| Compound | Space group | Case | Theory | Volume [Å³/atom] |
|---|---|---|---|---|
| SrCa2LaNi | P4/mmm | -0.75% biaxial strain in the (100) plane | MS1 | 37 |